Computed values

When Zn3N2 (anti-bixbyite, Ia-3) is measured, the optical gap is 1.49 eV (direct; sputtered polycrystalline film with about 5 at.% oxygen, Tauc plot). r²SCAN50 predicts that Zn3N2 in Ia-3 has a calculated maximum bandgap in the neighbourhood of the Fermi energy of 3.793 eV and a calculated electronic gap between occupied and empty levels of 3.793 eV.